First-principles data

When an O atom (bonded to 2 Ga and 1 Zn at 1.87 to 1.99 Å) in InGaZnO₄ in a low-density amorphous state at 5.53 g/cm³ (defect-free, quenched sample 4) is calculated with LAK on r2SCAN geometries (remark: such values missed their lab check; a learned potential made the glass), the ¹⁷O quadrupolar coupling constant C_Q is 3.52 MHz.
When an O atom (bonded to 2 Ga and 1 Zn; 3.24 Å from the defect) at an O vacancy holding one H (charge -1; as H on metal; the missing O was bonded to 3 Ga; nearest metals Ga at 1.3 Å, Ga at 2.0 Å, Ga at 2.4 Å, Ga at 3.0 Å and Ga at 3.5 Å) in amorphous Ga-Zn oxide (Ga:Zn = 5:1) is calculated with r2SCAN meta-GGA (remark: such values missed their lab check; a learned potential made the glass; metals trap two of the electrons, and in HSE06 such forms are almost never as stable as charge +1), the ¹⁷O quadrupolar coupling constant C_Q is 5.73 MHz and the ηQ is 0.54.
When an O atom (bonded to 3 Ga at 1.85 to 1.96 Å) (the higher in coupling of 2 such) in indium gallium oxide (amorphous, 1 In per 5 Ga) (defect-free, quenched sample 1) is calculated with LAK on r2SCAN geometries (remark: such values missed their lab check; a learned potential made the glass), the ¹⁷O quadrupolar coupling constant C_Q is 4.53 MHz.
We ran r2SCAN meta-GGA on an O atom (bonded to 1 In and 3 Zn; 3.79 Å from the defect) at an O vacancy holding one H (charge +1; as H on metal; the missing O was bonded to 1 In, 1 Ga and 2 Zn; nearest metals Zn at 1.9 Å, Ga at 1.9 Å, In at 2.2 Å, Zn at 2.4 Å and In at 3.4 Å) in amorphous indium gallium zinc oxide with an atomic ratio of In:Ga:Zn = 1:1:2 (remark: such values missed their lab check; a learned potential made the glass; the sign means little, as η is near 1) and found that its ¹⁷O quadrupolar coupling constant C_Q is -2.71 MHz and its ηQ is 0.92.
When an O atom (bonded to 3 Ga; 3.10 Å from the defect) at an O vacancy (charge 0; the missing O was bonded to 3 Ga; nearest metals Ga at 1.5 Å, Ga at 1.7 Å, Ga at 2.5 Å, In at 3.0 Å and Ga at 3.3 Å) in indium gallium oxide (amorphous, 1 In per 1 Ga) is calculated with HSE06 on r2SCAN geometries (remark: such values missed their lab check; a learned potential made the glass), the ¹⁷O quadrupolar coupling constant C_Q is 6.80 MHz.
We ran r2SCAN meta-GGA on an O atom (bonded to 1 Ga and 2 Zn; to 2 Ga and 2 Zn without the defect; 3.99 Å from the defect) at interstitial H (charge -1; as a hydroxyl; nearest metals Ga at 2.5 Å, Ga at 2.5 Å, Zn at 2.9 Å, Ga at 3.0 Å and Ga at 3.2 Å) in gallium zinc oxide (amorphous, 2 Ga per 1 Zn) (remark: such values missed their lab check; a learned potential made the glass; metals trap two of the electrons, and in HSE06 such forms are almost never as stable as charge +1; includes a lasting rearrangement of the glass) and found that its ¹⁷O quadrupolar coupling constant C_Q is 2.06 MHz and its ηQ is 0.58.
We ran LAK on r2SCAN geometries on an O atom (bonded to 1 In and 2 Ga at 1.84 to 2.22 Å) in amorphous In-Ga-Zn oxide (In:Ga:Zn = 4:1:1) (defect-free, quenched sample 2) (remark: such values missed their lab check; a learned potential made the glass) and found that its ¹⁷O quadrupolar coupling constant C_Q is 3.87 MHz.
We ran HSE06 on r2SCAN geometries on an O atom (bonded to 3 Ga at 1.84 to 1.99 Å) in amorphous Ga2O3 (defect-free, quenched sample 4) (remark: such values missed their lab check; a learned potential made the glass) and found that its ¹⁷O quadrupolar coupling constant C_Q is 5.43 MHz.
When an O atom (bonded to 3 In; 3.33 Å from the defect) at an O vacancy (charge +2; the missing O was bonded to 3 In; nearest metals In at 2.5 Å, In at 2.7 Å, In at 2.8 Å, In at 2.9 Å and In at 3.6 Å) in a-In₂O₃ is calculated with LAK on r2SCAN geometries (remark: such values missed their lab check; a learned potential made the glass), the ¹⁷O quadrupolar coupling constant C_Q is 5.18 MHz.
We ran HSE06 on r2SCAN geometries on an O atom (bonded to 1 In, 1 Ga and 1 Zn; 2.74 Å from the defect) (the lower in coupling of 2 such) at an O vacancy (charge +2; the missing O was bonded to 1 In and 2 Ga; nearest metals In at 2.0 Å, Ga at 2.6 Å, Ga at 2.7 Å, Zn at 3.1 Å and Zn at 3.3 Å) in amorphous indium gallium zinc oxide with an atomic ratio of In:Ga:Zn = 2:1:1 (remark: such values missed their lab check; a learned potential made the glass) and found that its ¹⁷O quadrupolar coupling constant C_Q is 4.86 MHz.
When an O atom (bonded to 2 In and 1 Zn; 3.42 Å from the defect) at interstitial H (charge -1; as H on metal; nearest metals In at 1.8 Å, In at 2.2 Å, Zn at 2.4 Å, In at 2.5 Å and In at 3.1 Å) in amorphous indium gallium zinc oxide with an atomic ratio of In:Ga:Zn = 4:2:3 is calculated with r2SCAN meta-GGA (remark: such values missed their lab check; a learned potential made the glass; usually not the lowest form at this charge), the ¹⁷O quadrupolar coupling constant C_Q is 4.93 MHz and the ηQ is 0.33.
We ran LAK on r2SCAN geometries on an O atom (bonded to 2 Ga and 1 Zn; 2.76 Å from the defect) at an O vacancy (charge +2; the missing O was bonded to 1 In and 2 Ga; nearest metals Ga at 2.4 Å, In at 2.5 Å, Ga at 2.9 Å, Ga at 2.9 Å and Ga at 3.3 Å) in amorphous indium gallium zinc oxide with an atomic ratio of In:Ga:Zn = 1:4:1 (remark: such values missed their lab check; a learned potential made the glass; the sign means little, as η is near 1) and found that its ¹⁷O quadrupolar coupling constant C_Q is -4.50 MHz.
When an O atom (bonded to 1 Ga and 2 Zn; 3.50 Å from the defect) at an O vacancy (charge +2; the missing O was bonded to 1 In and 3 Zn; nearest metals Zn at 1.9 Å, Zn at 2.1 Å, In at 2.2 Å, Zn at 2.5 Å and Zn at 3.6 Å) in amorphous indium gallium zinc oxide with an atomic ratio of In:Ga:Zn = 1:1:4 is calculated with HSE06 on r2SCAN geometries (remark: such values missed their lab check; a learned potential made the glass), the ¹⁷O quadrupolar coupling constant C_Q is 4.62 MHz.
When an O atom (bonded to 2 In and 1 Ga; 2.72 Å from the defect) at interstitial H (charge -1; as H on metal; nearest metals In at 1.8 Å, Ga at 2.1 Å, Ga at 3.1 Å, Ga at 3.4 Å and Ga at 3.7 Å) in indium gallium oxide (amorphous, 1 In per 2 Ga) is calculated with r2SCAN meta-GGA (remark: such values missed their lab check; a learned potential made the glass; usually not the lowest form at this charge), the ¹⁷O quadrupolar coupling constant C_Q is 6.84 MHz and the ηQ is 0.44.
When an O atom (neighbours Ga at 1.82 Å (which has 4 O), Zn at 1.92 Å (4 O), Zn at 1.93 Å (4 O); 2.99 Å from the defect) at an O vacancy (charge 0; the missing O was bonded to 4 Zn; nearest metals Zn at 1.5 Å, Zn at 1.5 Å, Zn at 1.8 Å, Ga at 2.9 Å and Zn at 3.0 Å) in gallium zinc oxide (amorphous, 1 Ga per 2 Zn) is calculated with r2SCAN meta-GGA (remark: such values missed their lab check; a learned potential made the glass), the ¹⁷O quadrupolar coupling constant C_Q is 4.30 MHz and the ηQ is 0.74.
We ran HSE06 on r2SCAN geometries on an O atom (bonded to 2 In, 1 Ga and 1 Zn; 3.06 Å from the defect) at an O vacancy (charge 0; the missing O was bonded to 2 In and 2 Zn; nearest metals In at 1.7 Å, Zn at 2.1 Å, In at 2.2 Å, Zn at 2.6 Å and Ga at 3.2 Å) in amorphous indium gallium zinc oxide with an atomic ratio of In:Ga:Zn = 3:1:1 (remark: such values missed their lab check; a learned potential made the glass) and found that its ¹⁷O quadrupolar coupling constant C_Q is 1.82 MHz.